Calculated properties

PET-MAD-S 1.6 (machine-learned potential) predicts that D022 NbPd3 (+2.4% equibiaxial strain in (001)) has an E_strain of 13.73 meV atom⁻¹ and a mean in-plane stress σ∥ (positive = tensile) of 5.730 GPa.

CHGNet 0.3.0 (machine-learned potential) predicts that Sr4Cr3O10 (I4/mmm, No. 139) (+1.6% equibiaxial strain in (001)) (remark: not the ground state) has an E_strain of 1.997 meV atom⁻¹ and a mean in-plane stress σ∥ (positive = tensile) of 1.969 GPa.

SOGGA gives Hg5ZnS2Te4 (P3m1, No. 156) (+1% uniaxial deformation along [1-100]) an E_strain of 0.301 meV atom⁻¹ and a uniaxial stress σ (positive in tension) of 0.378 GPa.

PET-MAD-S 1.6 (machine-learned potential) gives SrCu2O3 (Pmmn, No. 59) (+0.8% equibiaxial strain in (010)) an E_strain of 0.857 meV atom⁻¹ and a mean in-plane stress σ∥ (positive = tensile) of 1.302 GPa.

SCAN+rVV10 gives Ga6NP5 (P3m1, No. 156) (+1% equibiaxial strain in (0001)) an E_strain of 2.755 meV atom⁻¹ and a mean in-plane stress σ∥ (positive = tensile) of 1.978 GPa.

DFT-r2SCAN gives bixbyite In2O3 (Ia-3) (+1.5% biaxial strain in the (111) plane) an E_strain of 4.288 meV atom⁻¹ and a mean in-plane stress σ∥ (positive = tensile) of 3.674 GPa.

DFT-r2SCAN predicts that Ga2SeTe2 (Imm2, No. 44) (+0.75% uniaxial deformation along [100]) has an E_strain of 0.369 meV atom⁻¹ and a uniaxial stress σ (positive in tension) of 0.502 GPa.

DFT-HSE06 predicts that Sr2Cu2O5 (Pbam, No. 55) (+2.4% uniaxial deformation along [100]) has an E_strain of 2.736 meV atom⁻¹ and a uniaxial stress σ (positive in tension) of 2.908 GPa.